In the lab, SiS2 (Ibam) shows a formation enthalpy of -250.6 kJ/mol (298 K). With rev-vdW-DF2, we obtain for tetragonal SiS2 (I-42d) a formation energy from the elements of -0.74 eV atom⁻¹. Calculations on Bi2ScInO (No. 123) with OFR2 yield a volume per atom of 23.0 Å³/atom. Calculations on InGa3AlP5 (R3m) (on the lattice of InGa3AlAs5) with optPBE-vdW yield a calculated band gap Eg of 0.20 eV. With WC, we obtain for CdIn2SiO6 (No. 146) a volume per atom of 11.5 Å³/atom. With r2SCAN meta-GGA, we obtain for Cs2PdO2 (No. 36) a minimum optical phonon frequency ω_min at the Γ point (imaginary modes negative) of 16.70 1/cm. With PET-OMAD-S (machine-learned potential), we obtain for Sr2ZnGa3 (No. 25) a Hill shear modulus of 22.60 GPa, an aggregate Young's modulus Y (VRH) of 57.30 GPa, an isotropic Poisson ratio (VRH) of 0.267, a longitudinal sound velocity vl (polycrystalline) of 3.772 km/s, a vt (polycrystal) of 2.126 km/s and an elastic Debye temperature θD of 241.2 K. With HSE06 hybrid DFT, we obtain for CsNaSn2O3 (C2) a calculated band gap Eg of 2.51 eV. With PET-OMat-S (machine-learned potential), we obtain for IrCu (I41/amd) an elastic constant C44 of 123.6 GPa, an isotropic Poisson ratio (VRH) of 0.338, a longitudinal sound velocity vl (polycrystalline) of 4.652 km/s, a vt (polycrystal) of 2.300 km/s and an elastic Debye temperature θD of 324.5 K. With r2SCAN meta-GGA, we obtain for full-Heusler Co2FeAl (-3% biaxial (001) strain at constant perpendicular cell length) a mean nearest-neighbour (NN) spacing of 2.402 Å, a shortest Al nearest-neighbour distance of 2.402 Å and a largest Al–ligand distance in the first coordination shell of 2.402 Å. With PBEsol+D3(BJ), we obtain for RbK4CuO2S (No. 123) a calculated band gap Eg of 1.22 eV. With HSE06 hybrid DFT, we obtain for TiNiGe (No. 187) an elastic constant C13 of 108.1 GPa, an elastic constant C33 of 226.0 GPa, an elastic constant C44 of 78.00 GPa, an isotropic Poisson ratio (VRH) of 0.290, a longitudinal sound velocity vl (polycrystalline) of 6.230 km/s and a vt (polycrystal) of 3.388 km/s. With r2SCAN meta-GGA, we obtain for Ba3Sr2CaSi2Cl4 (No. 5) a ρ of 3.432 g/cm³, a mean nearest-neighbour (NN) spacing of 3.066 Å, an a of 7.826 Å, a b lattice parameter of 13.61 Å, a c of 7.808 Å and a β (conventional cell) of 106.1 deg. With DFT (PBEsol), we obtain for KAgO (No. 129) (remark: doubtful: the cell is unstable against strain in DFT) an elastic constant C11 of -65.02 GPa, an elastic constant C12 of 204.5 GPa, an elastic constant C13 of 36.58 GPa, an elastic constant C33 of 75.37 GPa and an elastic constant C44 of 16.47 GPa. Calculations on CdHg3ZnS5 (No. 44) (at a pressure of 2 GPa) with vdW-DF3-opt2 (remark: doubtful: the gap is so narrow that the bands may be crossed or inverted) yield a calculated band gap Eg of 0.06 eV. Calculations on inverse spinel Mg2SnO4 (Imma) with PET-OMAD-S+D3(BJ) (machine-learned potential) yield a volume per atom of 11.4 Å³/atom. Calculations on Sr2HfSe4 (Pbam) (on the lattice of Sr2HfS4) with DFT (PBEsol) (remark: doubtful) yield an average electronic part of the relative permittivity of 8.324 and a direction-averaged n(0) of 2.885. With HSE06 hybrid DFT, we obtain for NaMgAu2In2 (No. 164) an electronic density of states near the Fermi level (within about 0.2 eV) of 0.239 states/eV per atom, a Hill shear modulus of 20.75 GPa, an aggregate Young's modulus Y (VRH) of 55.19 GPa, an elastic constant C11 of 118.0 GPa, an elastic constant C12 of 73.01 GPa and an elastic constant C13 of 28.00 GPa. Calculations on Ti2CuPd5 (No. 139) with DFT (PBEsol) yield a volume per atom of 14.2 Å³/atom. Calculations on Cs2H2FI3 (No. 42) with DFT-LDA yield a calculated band gap Eg of 3.27 eV. Calculations on RbC2O2 (C2/m) with DFT (PBEsol) yield a calculated direct band gap of 2.748 eV. Measurements on unstrained NbC0.5 (alloy, orthorhombic) find a band gap of 0 eV (a metal, no gap). Calculations on Nb2C (No. 162) (at the lattice parameters of W2C) with HSE12s yield a calculated band gap Eg of 0.00 eV. With LAK, we obtain for Mg3Zn5S5Se3 (No. 156) (remark: doubtful: it includes the strain energy of another functional's geometry) a formation energy from the elements of -1.24 eV atom⁻¹. Calculations on LuAl (No. 221) with GAM yield a volume per atom of 21.3 Å³/atom. Calculations on LaMnSbO6 (No. 149) with PBEsol+DMFT yield a long-time d-shell moment in the paramagnet (maximum over sites) of 2.962 Bohr magnetons and a largest equal-time local magnetic moment of any d shell of 3.161 Bohr magnetons.